MoCl5 adsorbed on a full inhibitor layer of benzenethiol (bound by PhSH + OH* → C6H5S* + H2O; 2.7 per nm²), less one molecule per cell, on amorphous Al2O3 with 7.2 OH per nm² (1.11 nm² cell) was studied in transition-state theory on rev-vdW-DF2//r2SCAN+rVV10 (remark: not checked against measurements; one patch of a glass that a learned potential made; the slab has a lower form; with estimated vibrations), where its Arrhenius desorption activation energy of the intact molecule at 400 °C equals 1.45 eV, its log10 of the molecular desorption rate constant in s⁻¹ at 250 °C equals 5.5, its log10 of the molecular desorption rate constant in s⁻¹ at 400 °C equals 8.6 and its log10 of the molecular desorption rate constant in s⁻¹ at 550 °C equals 10.5.

a pair of neutral Ru and Hg atoms in vacuum (lowest state identified, spin-unrestricted SCF) was studied in scalar-relativistic r2SCAN, where its 2M_S at R = 0.4 Å equals 4, its 2M_S at R = 0.45 Å equals 4, its 2M_S at R = 0.5 Å equals 0.00, its 2M_S at R = 0.6 Å equals 0.00, its 2M_S at R = 0.7 Å equals 0.00 and its 2M_S at R = 0.8 Å equals 0.00.

Within ωB97X-D3(BJ), gaseous AcOnBu⁺ (doublet, rearranged, cation of: butyl acetate) is found to have a lowest O Hirshfeld atomic charge of -0.10 e, a maximum Hirshfeld partial charge among the O atoms of -0.05 e, a minimum Hirshfeld spin population on any O atom of 0.00 and a maximum Hirshfeld net spin (α − β) at any one oxygen centre of 0.08.

the gas-phase reaction MoF6 + SiH(NH2)3 → MoHF5 + SiF(NH2)3 (second reactant: a molecular model of a hydride on nitride; surface modeled: silicon nitride) was studied in PBE0-D3(BJ)//ωB97X-D3(BJ) (remark: not checked against measurements), where its activation enthalpy at 298 K relative to the separated reactants on the singlet surface equals 25.3 kJ/mol.